Within r2SCAN, Rb2Ta15O32 (R-3) is found to have a maximum local moment m_max of 0.06 Bohr magnetons, a Js of 0.02 T, an unsigned degree of spin polarisation at EF of 99 % and an energy of the lowest non-ferromagnetic order relative to the ferromagnetic state of 9 meV per magnetic atom.

CeAu2Al2 (P4/nmm) was studied in r2SCAN, where its maximum local moment m_max equals 1.00 Bohr magnetons, its Js equals 0.00 T, its unsigned degree of spin polarisation at EF equals 0.00 % and its energy of the lowest non-ferromagnetic order relative to the ferromagnetic state equals -12 meV per magnetic atom.

Fe2Co3Al (P-3m1) was studied in r2SCAN, where its maximum local moment m_max equals 3.00 Bohr magnetons, its Js equals 1.71 T, its unsigned degree of spin polarisation at EF equals 100 % and its energy of the lowest non-ferromagnetic order relative to the ferromagnetic state equals 142 meV per magnetic atom.

tetragonal CoSe (P4/nmm) was studied in r²SCAN+rVV10, where its maximum local moment m_max equals 1.62 Bohr magnetons, its Js equals 0.00 T, its unsigned degree of spin polarisation at EF equals 0.00 % and its energy of the lowest non-ferromagnetic order relative to the ferromagnetic state equals -55 meV per magnetic atom.

Within r²SCAN+U, Fe13Ti7O30 (P1) is found to have a maximum local moment m_max of 3.93 Bohr magnetons, a Js of 0.27 T and an energy of the lowest non-ferromagnetic order relative to the ferromagnetic state of -101 meV per magnetic atom.

Within r2SCAN, TiOF (P4/mmm) (remark: the magnetic order is undecided) is found to have a maximum local moment m_max of 0.22 Bohr magnetons, a Js of 0.00 T, an unsigned degree of spin polarisation at EF of 0.00 % and an energy of the lowest non-ferromagnetic order relative to the ferromagnetic state of -2 meV per magnetic atom.

Within r²SCAN+U, Ni4(PO4)3 (P21/c) (remark: the magnetic order is undecided) is found to have a maximum local moment m_max of 1.72 Bohr magnetons, a Js of 0.17 T, an unsigned degree of spin polarisation at EF of 100 % and an energy of the lowest non-ferromagnetic order relative to the ferromagnetic state of -2 meV per magnetic atom.

Within r²SCAN+U, LiMgFeO3 (Imm2) is found to have a maximum local moment m_max of 3.98 Bohr magnetons, a Js of 0.00 T and an energy of the lowest non-ferromagnetic order relative to the ferromagnetic state of -99 meV per magnetic atom.

V3SCl7 (P3m1) was studied in r²SCAN+rVV10, where its maximum local moment m_max equals 1.68 Bohr magnetons, its Js equals 0.00 T and its energy of the lowest non-ferromagnetic order relative to the ferromagnetic state equals -19 meV per magnetic atom.

Within r2SCAN, Zr6Fe16Si7 (I4/mmm) is found to have a maximum local moment m_max of 2.49 Bohr magnetons, a Js of 0.00 T, an unsigned degree of spin polarisation at EF of 0.00 % and an energy of the lowest non-ferromagnetic order relative to the ferromagnetic state of -22 meV per magnetic atom.

Within r²SCAN+U, CaLaCrTiO6 (P21) is found to have a maximum local moment m_max of 2.35 Bohr magnetons, a Js of 0.00 T and an energy of the lowest non-ferromagnetic order relative to the ferromagnetic state of -55 meV per magnetic atom.

Within r2SCAN, MgFeO4 (P2/c) is found to have a maximum local moment m_max of 2.05 Bohr magnetons, a Js of 0.00 T and an energy of the lowest non-ferromagnetic order relative to the ferromagnetic state of -64 meV per magnetic atom.

Within r2SCAN, Ag2HfF7 (Cmcm) is found to have a maximum local moment m_max of 0.63 Bohr magnetons, a Js of 0.00 T and an energy of the lowest non-ferromagnetic order relative to the ferromagnetic state of -8 meV per magnetic atom.

Within r2SCAN, Co2Ga3 (P-3m1) (remark: the magnetic order is undecided) is found to have a maximum local moment m_max of 0.72 Bohr magnetons, a Js of 0.23 T, an unsigned degree of spin polarisation at EF of 44 % and an energy of the lowest non-ferromagnetic order relative to the ferromagnetic state of 1 meV per magnetic atom.

Within r²SCAN+U, CuTi2O2(PO4)2 (P21/c) (remark: the magnetic order is undecided) is found to have a maximum local moment m_max of 0.70 Bohr magnetons, a Js of 0.07 T and an energy of the lowest non-ferromagnetic order relative to the ferromagnetic state of -1 meV per magnetic atom.

NiPtO2 (R-3m) was studied in r2SCAN, where its maximum local moment m_max equals 1.11 Bohr magnetons, its Js equals 0.28 T, its unsigned degree of spin polarisation at EF equals 79 % and its energy of the lowest non-ferromagnetic order relative to the ferromagnetic state equals 25 meV per magnetic atom.